DFT results

## ScVO3 (R3c)
BLYP results
remark: doubtful: it includes the strain energy of another functional's geometry
E_f: -3.11 eV per atom

## K4InBr5 (I4/m)
DFT-r2SCAN results
E_f: -1.82 eV per atom

## Ga7NP3Sb3 (R3m)
DFT-PBEsol results
E_f: -0.08 eV per atom

## Mg4BrClI6 (Cm)
r2SCAN+D3(BJ) results
E_f: -1.60 eV per atom

## NaCdP (P63/mmc)
DFT (LDA) results
E_f: -0.29 eV per atom

## LaZnGa (Imm2)
DFT (LDA) results
E_f: -0.55 eV per atom

## In2TiCl6 (C2/m)
optB88-vdW results
E_f: -1.64 eV per atom

## HfPtZn2 (Fm-3m)
optB86b-vdW results
E_f: -0.47 eV per atom

## YC6 (R-3m)
DFT (LDA) results
E_f: -0.09 eV per atom

## Sn2Ge9Si (P3m1)
PET-MAD-S 1.6 (machine-learned potential) results
E_f: 0.05 eV per atom

## SrSe3 (Pc)
PET-MAD-S 1.6 (machine-learned potential) results
E_f: -1.14 eV per atom

## WNi3Ga2 (P4/mmm)
DFT-PBEsol results
E_f: -0.27 eV per atom

## TiZnAl (P-6m2)
MS2 results
E_f: -0.33 eV per atom

## Sn2Pb9Si (P3m1)
PET-MAD-S 1.6 (machine-learned potential) results
E_f: 0.23 eV per atom

## FeNi2Te4 (C2/m)
DFT-r2SCAN results
E_f: -0.06 eV per atom

## Ba2CaPbS4 (P2/m)
optPBE-vdW results
E_f: -1.91 eV per atom